Calculated properties

Task: estimate the optB86b-vdW result for hexagonal CaAuBi (P6₃mc) (-1.5% isotropic strain within the (0001) plane).
Answer: mean density of states in a window of roughly ±0.2 eV centred on E_F 0.196 states/eV per atom, E(ε) − E(0) 5.425 meV/atom and average in-plane stress (tensile positive) -2.274 GPa